{"compound": "4H-SiC", "space_group": "P63mc", "system": "Gd on C's site, on the 2a site with 4 Si neighbours at a mean 1.89 Å", "method": "DD-RSH-CAM", "distance from the Gd atom to its nearest neighbour, C (charge +5) [Å]": 2.52, "displacement of the Gd atom from the lattice site (charge +5) [Å]": 0.99, "distance from the Gd atom to its nearest neighbour, C (charge +4) [Å]": 2.50, "displacement of the Gd atom from the lattice site (charge +4) [Å]": 0.98, "distance from the Gd atom to its nearest neighbour, Si (charge +3) [Å]": 2.36, "displacement of the Gd atom from the lattice site (charge +3) [Å]": 1.00}